Formula & Symmetry & Functional & Remark & Mixing energy relative to Ni$_3$C and Fe$_3$C in the R$\bar{3}$c structure [meV per atom] \\
\hline
Fe2NiC & Cc & r2SCAN & doubtful: it includes the strain energy of another functional's geometry & 47.77 \\